Computed values

At the r²SCAN level, Au2N2Ti3 (space group #164) shows a max. atomic moment of 0.35 μ_B, a Js of 0.15 T, a magnitude of the spin polarisation of the Fermi-level density of states of 12 % and an energetic preference for ferromagnetism over the lowest-lying alternative ordering of 7 meV per magnetic atom. According to r²SCAN, Ir9O (space group #63) has a magnetization M of 0.00 μB/atom. At the r²SCAN level, the (001) GeOs5Ti4 surface (space group #11) shows a surface energy of 2.94 J m-2. According to r²SCAN, the (11-1) BaGa4O7 surface (space group #15) (remark: perhaps lowered by a distortion) has a surface energy of 1.07 J m-2.